First-principles data

gaseous MoCp2Cl, name: chlorobis(cyclopentadienyl)molybdenum / ωB97X-D3(BJ) / Hirshfeld charge of the molybdenum atom: 0.41 e / partial charge per Cp ligand (Hirshfeld): -0.03 e / Hirshfeld charge of the chlorine atom: -0.34 e / net Hirshfeld spin population at the Mo site: 0.76 / Hirshfeld spin population on each cyclopentadienyl ligand: 0.07 / net Hirshfeld spin population at the Cl site: 0.09